Simulation summary

Q: What does PBEsol on HSE06 geometries give for C on Si's site next to Te on Si's site in diamond cubic Si (space group Fd-3m) (charge +1, spin 1/2, about C3v symmetry, nucleus: Si with 1 C at 1.92 Å and 3 Si at 2.36 to 2.41 Å, 1.92 Å from the atom with the most spin, mean of 3 alike) (remark: sensitive to the k-mesh; rough, as it's sensitive to the k-mesh; the isotropic part lacks core polarization)?
A: The isotropic part of the ²⁹Si hyperfine tensor is 5.05 MHz and the anisotropic ²⁹Si hyperfine constant b (A∥ = a + 2b) is -0.44 MHz.

Q: What does HSE06 hybrid DFT give for a F–Sc defect pair (F_{C}–Sc_{Si}) in 4H-SiC (4H polytype, charge -1, spin 1/2, on the hexagonal site of Si and the quasi-cubic site of C, about Cs symmetry, nucleus: Si with 4 C at 1.88 to 1.90 Å, 5.18 Å from the atom with the most spin, mean of 2 alike) (remark: the isotropic part lacks core polarization)?
A: The isotropic part of the ²⁹Si hyperfine tensor is -28.7 MHz and the anisotropic ²⁹Si hyperfine constant b (A∥ = a + 2b) is -2.04 MHz.

Q: What does DD-PBE0 on HSE06 geometries give for Tc on Si's site in β-Si3N4 (space group P63/m) (charge 0, spin 1/2, about Cs symmetry, nucleus: Si with 4 N at 1.70 to 1.74 Å, 3.01 Å from the atom with the most spin, mean of 2 alike) (remark: the isotropic part lacks core polarization)?
A: The isotropic part of the ²⁹Si hyperfine tensor is 3.36 MHz and the anisotropic ²⁹Si hyperfine constant b (A∥ = a + 2b) is -0.53 MHz.

Task: estimate the PBEsol on HSE06 geometries result for Ni on Hf's site in HfSiO4 (space group I41/amd) (charge -2, spin 1, about C2v symmetry, nucleus: Si with 4 O at 1.61 to 1.63 Å, 2.71 Å from the atom with the most spin) (remark: the isotropic part lacks core polarization).
Answer: isotropic part of the ²⁹Si hyperfine tensor 2.60 MHz and anisotropic ²⁹Si hyperfine constant b (A∥ = a + 2b) -0.57 MHz

Q: What does r²SCAN on HSE06 geometries give for a Mg–Mg defect pair (Mg_{Si}–Mg_{Si}) in alpha-quartz SiO2 (space group P3_221, No. 154) (charge -1, spin 1/2, about C1 symmetry, nucleus: Si with 4 O at 1.60 to 1.70 Å, 2.63 Å from the atom with the most spin) (remark: the isotropic part lacks core polarization)?
A: The isotropic part of the ²⁹Si hyperfine tensor is 11.9 MHz and the anisotropic ²⁹Si hyperfine constant b (A∥ = a + 2b) is -0.64 MHz.